Simulation summary

aluminum nitride (AlN), C_N–C_N center, charge +3, spin 1/2, about Cs symmetry, nucleus: Al with 3 N at 1.85 Å and 1 C at 2.24 Å, 3.15 Å from the atom with the most spin, mean of 2 alike by DD-PBE0 on HSE06 geometries -> quadrupole coupling eQVzz/h of ²⁷Al 20.2 MHz, net spin on the atom (in its Voronoi cell) 0.021 electrons